| formula | system | theory | remark | ΔH(298 K) relative to separated reactants [kJ mol⁻¹] |
|---|---|---|---|---|
| product complex of the gas-phase silylation Al(N(CH3)2)3 + SiH4 → Al(N(CH3)2)2(SiH3) + HN(CH3)2 | singlet | ωB97M-V//ωB97X-D3(BJ) | not checked against measurements | -26.7 |